At the HSE12s level, HfTiW4 (F-43m, #216) shows a volume per atom of 18 Å^3/atom.

According to SevenNet-l3i5 (machine-learned potential), Sr2Zn2OSe2F2 (I4/mmm, #139) has a volume per atom of 18 Å^3/atom.